First-principles data

When an O–O defect pair (O$_\text{N}$–O$_\text{N}$) in wurtzite AlN (charge +1, spin 1/2, about Cs symmetry, nucleus: Al with 3 N at 1.88 to 1.91 Å and 1 O at 1.98 Å, 2.96 Å from the atom with the most spin, mean of 2 alike) is calculated with r2SCAN on HSE06 geometries (remark: this charge is never the stable one; the isotropic part lacks core polarization), the isotropic ²⁷Al hyperfine coupling a is 33.5 MHz and the axial ²⁷Al hyperfine coupling b (A∥ = a + 2b) is 7.72 MHz.